Computed values

According to DFT (PBEsol), the band of the symmetric C-H stretch of CH3 bonded to N (2 modes per cell) at the reacting site before the step O-Hf(C5H5)(NMe2)(OH)* + H2O → O-Hf(C5H5)(OH)2* + HNMe2 (earlier: HfCp(NMe2)3 binds at O-H and loses NMe2 as HNMe2, then H2O replaces the grafted group's NMe2 with OH, releasing HNMe2) on hydroxylated α-cristobalite SiO2(101) (single silanols, 4.9 OH/nm²) (cell covering 1.6 square nanometres) has a mean length of the stretching bonds of 1.111 Å.